formula; space group; method; ΔHf [eV per atom]
Ni₂HgO₃; R3̄m, rhombohedral; r²SCAN+U; -0.96